First-principles data

formula, symmetry, system, method, lattice constant a [Å], lattice constant c [Å], density [g/cm³], mean distance to the nearest neighbour [Å], shortest distance from S to its first shell of neighbours [Å], longest distance from S to its first shell of neighbours [Å], measured
WS2, P63/mmc, -1% biaxial strain in the (0001) plane, PBE+D3(BJ), 3.122, 12.17, 8.015, 2.401, 2.401, 2.401, "unstrained WS2 (2H, P63/mmc): a = 3.154 Å; unstrained WS2 (hexagonal, P63/mmc): density = 7.5 g/cm³ (298 K)"